Simulation summary

We ran HSE06-D3(BJ)//r2SCAN+rVV10 on the etch step (*Ge)(*GeH)2GeI + I(g) → (*GeH)2GeI2 + *Ge• (I• breaking the Ge-Ge back bond) on Ge(110) with every top Ge atom bearing a single H (1.36 nm² slab cell) (remark: not checked against measurements; without the halogen atom's spin-orbit coupling) and found that its energy of adsorption before the reaction step (negative if bound) is -0.64 eV and its energy change from the separated reactants to the product is -0.65 eV.